compound; case; functional; remark; result
methylated a-SiO₂ (SiOCH model) with 2.8 Si-CH₃ and 1.4 OH per nm²; "reaction [C4H10O3Si]H* + Ru(EtCp)2 → [C4H10O3Si]Ru(EtCp)* + EtCpH (Ru(EtCp)2 = bis(ethylcyclopentadienyl)ruthenium) at a full inhibitor layer of butyltrihydroxysilane (bound by Si(nBu)(OH)3 → SiC4H11O3* + H*; 2.8 per nm²), 1.45 nm² of surface per supercell"; r²SCAN+rVV10; "not checked against measurements; one patch of a glass that a learned potential made; the slab may have a lower form"; "ETS relative to the separated reactants 1.61 eV; activation energy from the adsorbed state 2.41 eV; energy change of reaction from isolated reactants to adsorbed products 0.58 eV; ΔE, separated reactants → separated products 2.14 eV"
clean ruthenium (0001) surface; "reaction Ru(C6H6)(chd) → C12H13Ru* + H* (by C-H scission; Ru(C6H6)(chd) = (benzene)(1,3-cyclohexadiene)ruthenium) at a full inhibitor layer of acetylacetone (enol) (bound by Hacac → C5H7O2* + ½ H2; 2.5 per nm²), less one molecule per cell,, 1.57 nm² of surface per supercell"; rev-vdW-DF2//r²SCAN+rVV10; "not checked against measurements; a spectator ligand has slipped on or left its metal"; "ETS relative to the separated reactants 0.30 eV; activation energy from the adsorbed state 1.07 eV; transition-state energy difference between the inhibited and uninhibited surfaces (inhibited − uninhibited, each at its best site) 2.93 eV"
amorphous Si3N4 with 4.3 NH2 and 4.3 NH per nm²; "reaction N-H* + HfCl4 → N-HfCl3* + HCl at a full inhibitor layer of methanesulfonic acid (bound by MeSO3H + NH2* → CH3SO3* + NH3; 3.4 per nm²), 1.16 nm² cell"; rev-vdW-DF2//r²SCAN+rVV10; "not checked against measurements; its edge-sharing tetrahedra may be unusually reactive; one patch of a glass that a learned potential made; the slab has a lower form"; "ETS relative to the separated reactants 1.24 eV; activation energy from the adsorbed state 2.34 eV; transition-state energy difference between the inhibited and uninhibited surfaces (inhibited − uninhibited, each at its best site) 2.31 eV; energy change of reaction from isolated reactants to adsorbed products -0.02 eV; ΔE, separated reactants → separated products 0.25 eV"